Calculated properties

MgGa2GeO6 (space group R3) was studied in PBE0, where its calculated bandgap energy equals 5.59 eV.

SrGe₄O₉ (space group P321, No. 150) was studied in derived from a search for surface states (r2SCAN) (remark: a learned potential puts a cut that couldn't be used 0.25 J/m² lower), where its fraction of the bulk semilocal band gap retained at the surface equals 71 %.

A-neodymium oxide(011̄1) surface was studied in r2SCAN meta-GGA (remark: on (01−11), C next to Nd, H to Nd and O), where its r2SCAN CH₄(g) dissociative chemisorption barrier equals 0.58 eV, its DFT-r2SCAN reaction barrier for CH₄ dissociation from the adsorbed molecular precursor equals 0.76 eV and its ETS(CH₄ dissociation, r²SCAN) equals 0.58 eV.

Within r2SCAN meta-GGA, Ca₃C₃Se(202̄1) surface (space group P6̄m2, No. 187) (remark: may be polar) is found to have an E_surf of 0.86 J/m2.

Within optB86b-vdW, K₂Y₂S₃ (space group R3̄m, No. 166) is found to have a theoretical density of 2.96 g/cm^3, a decomposition energy ΔEd (compound minus competing phases) of 27 meV atom⁻¹ and a total density of states (TDOS) at EF of 0.31 per eV per atom.

(As₄SeS₂)(As₄S₃)₂ (space group Cm, No. 8) was studied in r2SCAN+rVV10, where its B0 equals 12 GPa.

Within r2SCAN+rVV10, NbNi₂Pd (space group I4/mmm, No. 139) is found to have a B0 of 230 GPa.

Within r2SCAN meta-GGA, NaGdAg₃Ir₃(SO₄)₈ (space group C2, No. 5) is found to have an E_form of -1.33 eV/atom.

Within HSE06 hybrid DFT, Cs₂NiTe₂ (space group Cmmm, No. 65) is found to have a calculated smallest direct band-gap energy Eg,dir of 2.19 eV and a calculated band gap including spin-orbit coupling of 1.40 eV.

Within r2SCANh, UTe15O48 (space group R-3) is found to have a calculated bandgap energy of 2.82 eV.

Hf₁₅Pb₆C₁₀ (space group P3̄m1, No. 164) was studied in r2SCAN meta-GGA, where its theoretical density equals 12.91 g/cm^3, its decomposition energy ΔEd (compound minus competing phases) equals 14 meV atom⁻¹, its cohesion energy equals 6.91 eV/atom and its total density of states (TDOS) at EF equals 0.31 per eV per atom.

GaNb₃O₉ (space group Pc, No. 7) was studied in r2SCAN meta-GGA, where its net magnetic moment μ equals 0.00 μB/atom.

Within r2SCAN meta-GGA, LaAuSn(100) surface (space group F4̄3m, No. 216) is found to have an E_surf of 0.92 J/m2.

RbGaGe4Se10 (space group I-4) was studied in r2SCAN+rVV10, where its cell volume per atom equals 35.8 Å³ per atom.

CoRhAs (space group Pnma) was studied in r2SCAN meta-GGA, where its shear modulus G equals 63 GPa and its modulus of elasticity in tension equals 172 GPa.

magnesium fluoride (space group P2/m, No. 10) (temperature: 800) was studied in PET-MAD corrected by r2SCAN+rVV10, by heating in classical dynamics, where its temperature of the first symmetry change of the time-averaged structure in molecular dynamics with a DFT-corrected potential equals 725 K.

Within r2SCAN meta-GGA, Ca₉As₂Se₆ (space group P3̄1m, No. 162) is found to have a B0 of 42 GPa.

Within r2SCAN meta-GGA, Sr₃Rh₂O₉(011̄2) surface (space group R3̄c, No. 167) (remark: may be polar) is found to have an E_surf of 0.98 J/m2.

Within r2SCAN+rVV10, Sr₂AlHF₆(010) surface (space group Pnma, No. 62) is found to have a semilocal ionization energy of 5.99 eV and an electron affinity at the semilocal level of 0.78 eV.

Pd8Sn16H (space group Immm) was studied in r2SCAN meta-GGA, where its theoretical density equals 8.29 g/cm^3, its cohesion energy equals 3.76 eV/atom and its total density of states (TDOS) at EF equals 0.31 per eV per atom.

Na₆CrO₄(O₂)₂ (space group P2₁/m, No. 11) was studied in r2SCAN meta-GGA, where its theoretical density equals 2.54 g/cm^3, its decomposition energy ΔEd (compound minus competing phases) equals 47 meV atom⁻¹ and its cohesion energy equals 3.73 eV/atom.

TaO(AsO₄) (space group P4/n, No. 85) was studied in HSE06 hybrid DFT, where its calculated bandgap energy equals 5.66 eV.

Within r2SCAN meta-GGA, HgZn₂Si₃As₆ (space group C2, No. 5) is found to have an E_form of -0.20 eV/atom.

Within r2SCAN meta-GGA, Ir₄Zn₂GaSi (space group R3̄m, No. 166) is found to have a theoretical density of 15.54 g/cm^3, a decomposition energy ΔEd (compound minus competing phases) of 6 meV atom⁻¹, a cohesion energy of 5.33 eV/atom and a total density of states (TDOS) at EF of 0.14 per eV per atom.